DFT results

According to r2SCAN meta-GGA, CsAuS (Cmcm) has a static dielectric constant of 8.2.

According to DFT-LDA, BeZnSe2 (P3m1) (-4.5% uniaxial strain along [0001], other dimensions held) has a calculated smallest direct gap of 2.329 eV.

At the HSE06+D3(BJ) level, Nb2S (P4/nmm) (+3% uniaxial strain along [110]) shows a calculated band gap of 0.00 eV.

According to r2SCAN meta-GGA, ordered Si0.3Ge0.7 (R3m) (+2% biaxial strain in the (0001) plane, other dimensions held) has a lowest optical phonon at the zone centre (negative if imaginary) of 52.19 cm⁻¹.

According to PET-MAD-S 1.6 (machine-learned potential), InAl2AsP2 (P3m1) has an elastic constant C44 of 33.22 GPa, a Poisson's ratio (Hill average) of 0.270, a Vickers hardness (empirical estimate) of 5.725 GPa, a longitudinal speed of sound in a polycrystal of 5.720 km/s, a transverse speed of sound in a polycrystal of 3.211 km/s and an elastic Debye temperature of 374.1 K.

At the r2SCAN meta-GGA level, AuAg2In (Pmmm) shows a volume of 18.4 Å³/atom.

At the HISS level, Ca4TaNbN6 (C2) shows a lowest optical phonon at the zone centre (negative if imaginary) of 87.83 cm⁻¹.

At the r2SCAN+D3(BJ) level, Lu2PbI2 (R-3m) (-2.25% biaxial strain in the (0001) plane, other dimensions held) (remark: doubtful: the gap is so narrow that the bands may be crossed or inverted) shows a calculated smallest direct gap of 0.714 eV.

At the MACE-MPA-0 (machine-learned potential) level, TiNbRu3Ga (Amm2) shows a shear modulus (Hill average) of 106.9 GPa, a Young's modulus (Hill average) of 279.5 GPa, a Poisson's ratio (Hill average) of 0.308, a longitudinal speed of sound in a polycrystal of 6.330 km/s, a transverse speed of sound in a polycrystal of 3.336 km/s and an elastic Debye temperature of 452.2 K.

At the HSE06 hybrid DFT level, Na5H4Cl (Immm) (remark: doubtful) shows a hole mass (harmonic mean over directions) of 1.780 m_e.

At the SevenNet-l3i5 (machine-learned potential) level, Ti5Mo (P-1) shows a volume of 16.9 Å³/atom.

At the SevenNet-l3i5 (machine-learned potential) level, CaYAgS3 (C2/m) shows a shear modulus (Hill average) of 24.79 GPa, a Young's modulus (Hill average) of 65.63 GPa, a Poisson's ratio (Hill average) of 0.324, a longitudinal speed of sound in a polycrystal of 4.796 km/s, a transverse speed of sound in a polycrystal of 2.450 km/s and an elastic Debye temperature of 290.2 K.

According to HSE06 hybrid DFT, La3Mg2Ga (P-3m1) has a density of states within about 0.2 eV of the Fermi level of 0.820 states/eV per atom, a shear modulus (Hill average) of 26.13 GPa, a Young's modulus (Hill average) of 64.32 GPa, an elastic constant C11 of 82.22 GPa, an elastic constant C12 of 23.37 GPa and an elastic constant C13 of 13.47 GPa.

At the DD-r2SCANH level, cubic Cs2NaAlF6 (Fm-3m) (-1% biaxial strain in the (001) plane) shows a calculated band gap of 12.47 eV.

At the HSE06 hybrid DFT level, CaPdZn (Imma) shows a formation energy of -0.64 eV/atom.

At the GGA-PBEsol level, LiAgGa2Se4 (I-42m) (on the lattice of LiAgGa2S4) shows a lowest optical phonon at the zone centre (negative if imaginary) of 17.50 cm⁻¹.

At the revTPSS level, La2ScZrP4 (P2/m) shows a density of states within about 0.2 eV of the Fermi level of 0.245 states/eV per atom.

According to rVV10, GeZr2S3Se3 (P3m1) (+0.75% biaxial strain in the (10-10) plane) has an energy relative to the unstrained cell of 0.557 meV/atom and a mean in-plane stress, positive in tension of 0.511 GPa.

According to rMS-RPBEl, In3PAs2 (Imm2) has a volume of 28.2 Å³/atom.

At the r2SCAN+rVV10 level, BaCuPF (P4/nmm) (on the lattice of BaMnPF) shows a density of states within about 0.2 eV of the Fermi level of 0.366 states/eV per atom.

At the r2SCAN meta-GGA level, HgPbCl6 (R-3) shows a lowest optical phonon at the zone centre (negative if imaginary) of 42.07 cm⁻¹.

At the HSE06 hybrid DFT level, Y2ScAg (P4mm) shows a calculated band gap of 0.00 eV.

According to HSE06 hybrid DFT, Ti2CuNi3Al2 (P-4m2) has a volume of 12.7 Å³/atom.

At the LDA (VWN) level, PbCaS2 (R-3m) shows a hole mass (harmonic mean over directions) of 0.324 m_e.

According to r2SCAN meta-GGA, BaZn2GeGa (I4mm) has a volume of 21.7 Å³/atom.

According to DFT-LDA, Cu2ZnSnS4 (I-4) has a calculated band gap of 0.17 eV.

According to SevenNet-0 (machine-learned potential), CrRh4 (I4/m) (-1% uniaxial strain along [100]) (remark: without LO-TO splitting) has a highest zone-center phonon of 204 cm-1.

According to r2SCAN+D3(BJ), KSc2BiO6 (R3) (at 8 GPa) has a static dielectric constant of 12.4.

At the r2SCAN meta-GGA level, CoRhO4 (P2/m) shows a magnetic moment of 0.29 μB/atom.

At the HSE06 hybrid DFT level, LiYTeSe (R3m) shows a calculated band gap of 1.82 eV.

According to optB86b-vdW, MoVRuC (P-3m1) has a volume of 12.1 Å³/atom.

According to r2SCAN+D3(BJ), BTeF (P3m1) has a volume of 19.6 Å³/atom.